First-principles data

With HSE06-D3(BJ)//r²SCAN+rVV10, we obtain for the reaction N-H* + SiH(NMe2)3 → N-SiH(NMe2)2* + HNMe2 (first ligand exchange) on (101) face of α-cristobalite (SiO$_2$) bearing 4.9 NH$_2$ per square nanometre (computational cell spanning 1.63 nm^2) (remark: the surface is metastable, as it has a lower form) a calculated band gap of the thin slab before the reaction step (surface states included) of 6.01 eV, a vacuum-aligned highest occupied eigenvalue of the initial slab of -6.71 eV, an E$_{LUMO}$ − E$_{vac}$ of the slab before reaction of -0.71 eV, a calculated thin-slab band gap including surface states at the transition state of 4.52 eV, a calculated thin-slab E$_g$ including surface states after reaction and desorption of any gaseous byproduct of 4.94 eV and an E$_{HOMO}$ − E$_{vac}$ of the slab after the reaction step with any gaseous product removed of -5.65 eV.